Formula, Space group, Case, Method, Result
niobium disilicide, P3212, -, DFT (PBE), DOS near EF (about ±0.4 eV) 0.323 states/eV per atom
vanadium tantalum titanium carbide (V2TaTiC4), P2/c, "Cr_V (site 2 of 2), 12.5% Cr substitution", DFT (PBE), DOS near EF (about ±0.4 eV) 0.428 states/eV per atom; spin polarization near the Fermi level 1.30 %; total spin moment per cell 1.404 Bohr magnetons; largest local magnetic moment (spin contribution) 1.269 Bohr magnetons